Task: estimate the DFT-PBEsol result for the clean distorted cubic TaN(100) surface with an adsorbed Pt_2 cluster (lowest flat-lying form) (remark: a soft, vacancy-free slab, unlike the real crystal).
Answer: shortest Pt-Pt distance within the cluster 2.58 Å, shortest distance to a surface Ta atom 2.62 Å, net Bader charge on the cluster -1.20 e, net Hirshfeld spin moment on the cluster 0.0 μB and adhesion energy against the free cluster frozen in this shape (positive if bound) 7.31 eV

Task: estimate the r2SCAN+rVV10 result for Pt3/Cu(111) (lowest flat-lying form).
Answer: shortest Pt-Pt distance within the cluster 2.54 Å, shortest distance to a surface Cu atom 2.41 Å, net Bader charge on the cluster -1.14 e, net Hirshfeld spin moment on the cluster 0.0 μB and adhesion energy against the free cluster frozen in this shape (positive if bound) 9.76 eV

Task: estimate the r2SCAN+rVV10 result for a 3-atom Pt cluster on monolayer MoS2 (lowest heaped or upright form).
Answer: shortest Pt-Pt distance within the cluster 2.44 Å, shortest distance to a surface S atom 2.21 Å, net Bader charge on the cluster 0.05 e, net Hirshfeld spin moment on the cluster 0.0 μB and adhesion energy against the free cluster frozen in this shape (positive if bound) 3.52 eV

Q: What does r2SCAN+rVV10 give for the Pt_n cluster (n = 3) on a clean wurtzite ZnO(101̄0) slab (lowest heaped or upright form)?
A: The shortest Pt-Pt distance within the cluster is 2.37 Å, the shortest distance to a surface O atom is 2.04 Å, the net Bader charge on the cluster is -0.07 e, the net Hirshfeld spin moment on the cluster is 1.9 μB and the adhesion energy against the free cluster frozen in this shape (positive if bound) is 5.63 eV.